First-principles data

Formula, Space group, Theory, ΔHf [eV per atom]
C1 Hf2 N4, P-3m1, HSE06, -1.17
Ge1 Ru4 Si2 Ti1, Pmmm, mBEEF, -0.69